According to DFT-LDA, C5H8NO3PS (P21/c) (at 1.5 GPa) (remark: doubtful) has a hole eff. mass (directional harmonic avg.) of 3.895 m_0.

According to DFT (PBEsol), LiYBaSSe2 (Cmcm) has a hole eff. mass (directional harmonic avg.) of 0.535 m_0.

At the DFT (r2SCAN) level, ordered Hg0.2Mg0.8Se0.4Te0.6 (R3m) shows a hole eff. mass (directional harmonic avg.) of 0.290 m_0.

According to rVV10, CO2-III (Cmce) has a hole eff. mass (directional harmonic avg.) of 2.768 m_0.

At the DFT-LDA level, stibnite Sb2S3 (+2.25% [001]/[010] shear strain) shows a hole eff. mass (directional harmonic avg.) of 0.980 m_0.

According to mTASK, ordered LiMg0.5Zn0.5N (R3m) has a hole eff. mass (directional harmonic avg.) of 0.594 m_0.

At the BLYP level, BiLuH2O2S2 (Pm) (cell parameters taken from YLuH2O2S2) (remark: doubtful) shows a hole eff. mass (directional harmonic avg.) of 0.288 m_0.

At the rev-vdW-DF2 level, C12H6N2O2S2 (P2_1/c) (at a pressure of 6 GPa) shows a hole eff. mass (directional harmonic avg.) of 1.586 m_0.

At the DFT-LDA level, Al3Se2S (P3m1) shows a hole eff. mass (directional harmonic avg.) of 0.432 m_0.

At the DFT (PBEsol) level, CsB3S5 (P1) (+3% [100] uniaxial strain) shows a hole eff. mass (directional harmonic avg.) of 1.927 m_0, a strain energy of 3.208 meV/atom and a uniaxial stress σ (positive in tension) of 1.522 GPa.

At the DFT (r2SCAN) level, SrPb4Te5 (R-3m) ((0001) plane strained biaxially by +1.6%, remaining dimensions unchanged) shows a hole eff. mass (directional harmonic avg.) of 0.216 m_0, a strain energy of 4.855 meV/atom and an average in-plane normal stress (+ tensile, − compressive) of 1.351 GPa.

According to DFT (PBEsol), ordered PbHf0.5Zr0.5F6 (C222) (remark: doubtful) has a hole eff. mass (directional harmonic avg.) of 0.877 m_0.

According to DFT (r2SCAN), Pb2CdSeO6 (Fm-3m) (remark: doubtful) has a hole eff. mass (directional harmonic avg.) of 1.728 m_0.

According to rVV10, C6H2F4O2 (P2_1/c) ((010) in-plane biaxial strain of +1%) (remark: doubtful) has a hole eff. mass (directional harmonic avg.) of 7.631 m_0.

At the DFT (PBEsol) level, chalcopyrite CuBSe2 (I-42d) (at 12 GPa) shows a hole eff. mass (directional harmonic avg.) of 0.325 m_0.

According to MVS, C20H12I2N4O4 (Cc) has a hole eff. mass (directional harmonic avg.) of 1.384 m_0.

According to DFT (PBEsol), M-type LuTaO4 (C2/c) (+2% biaxial strain in the (100) plane, other dimensions held) has a hole eff. mass (directional harmonic avg.) of 1.710 m_0, a strain energy of 10.81 meV/atom and an average in-plane normal stress (+ tensile, − compressive) of 7.436 GPa.

At the GLLB-SC level, wurtzite ZnTe (P6_3mc) (+1% [11-20] uniaxial strain) shows a hole eff. mass (directional harmonic avg.) of 0.285 m_0. As measured, unstrained ZnTe (F-43m) has a hole mass of 0.68 m_e.

At the MGGAC level, C22H15Cl2O6P (P1) (remark: doubtful) shows a hole eff. mass (directional harmonic avg.) of 4.965 m_0.

According to DFT (r2SCAN), Hg3HfSe2Br6 (P21/c) (+1.12% shear strain between [100] and [010]) has a hole eff. mass (directional harmonic avg.) of 1.673 m_0, a strain energy of 0.158 meV/atom and a shear stress σs of 0.142 GPa.

At the rVV10 level, C6H5BrN2 (P-1) (at a pressure of 4 GPa) (remark: doubtful) shows a hole eff. mass (directional harmonic avg.) of 5.574 m_0.

At the PBEsol+D3(BJ)+U+SOC level, ordered CsSrAs0.5Sb0.5 (P4mm) (remark: doubtful) shows a hole eff. mass (directional harmonic avg.) of 0.873 m_0.

At the r2SCAN+D3(BJ) level, C9H3BCl4F2N2 (P-1) (at 1.5 GPa) (remark: doubtful) shows a hole eff. mass (directional harmonic avg.) of 2.283 m_0.

According to r2SCAN+D3(BJ)-ATM, GeBr4 (I-42m) (at a pressure of 4.5 GPa) (remark: doubtful) has a hole eff. mass (directional harmonic avg.) of 0.740 m_0.

According to LAK, ordered Hf0.25Zr0.75S1.5Se0.5 (R-3m) has a hole eff. mass (directional harmonic avg.) of 0.515 m_0.

According to DFT-LDA, H2Ca2O3 (P-3m1) (+1.6% [11-20] uniaxial strain, lateral dimensions fixed) (remark: doubtful) has a hole eff. mass (directional harmonic avg.) of 1.413 m_0.

At the TASK level, SnZnO3 (P4/mbm) shows a hole eff. mass (directional harmonic avg.) of 1.585 m_0 and a median energy of optical transitions of 9.628 eV.

At the BLYP level, YBi2S4I (C2/m) (remark: doubtful) shows a hole eff. mass (directional harmonic avg.) of 0.432 m_0.

At the MS-PBEl level, SrHOCl (P63mc) (+2.25% biaxial strain in the (11-20) plane, other dimensions held) (remark: doubtful) shows a hole eff. mass (directional harmonic avg.) of 2.455 m_0.

According to HSE06+D3, C2ClNO (P-1) (at 1.5 GPa) (remark: doubtful) has a hole eff. mass (directional harmonic avg.) of 4.447 m_0.

According to DFT (PBEsol), Zn4CdMgSe6 (Cm) (cell parameters taken from MgCdZn4S6) has a hole eff. mass (directional harmonic avg.) of 0.336 m_0.

According to TASK, GaTlZnSe2Te2 (C2) (cell parameters taken from ZnInGaSe2Te2) has a hole eff. mass (directional harmonic avg.) of 0.243 m_0.